{"compound": "amorphous InGaO_x (In/Ga = 3/1)", "system": "54 In atoms, defect-free, quenched sample 5", "method": "HSE06 on r²SCAN geometries", "remark": "such values missed their lab check, which had only other elements; a learned potential made the glass", "mean size of the quadrupole coupling C_Q of ¹¹⁵In (over all) [MHz]": 205, "mean size of the quadrupole coupling C_Q of ¹¹⁵In (over the 16 bonded to 5 O) [MHz]": 225, "mean size of the quadrupole coupling C_Q of ¹¹⁵In (over the 34 bonded to 6 O) [MHz]": 196, "mean size of the quadrupole coupling C_Q of ¹¹⁵In (over the 3 bonded to 7 O) [MHz]": 155}
{"compound": "amorphous InZnO_x (In/Zn = 2/1)", "system": "48 In atoms, defect-free, quenched sample 3", "method": "HSE06 on r²SCAN geometries", "remark": "such values missed their lab check, which had only other elements; a learned potential made the glass", "mean size of the quadrupole coupling C_Q of ¹¹⁵In (over all) [MHz]": 211, "mean size of the quadrupole coupling C_Q of ¹¹⁵In (over the 23 bonded to 5 O) [MHz]": 238, "mean size of the quadrupole coupling C_Q of ¹¹⁵In (over the 24 bonded to 6 O) [MHz]": 181}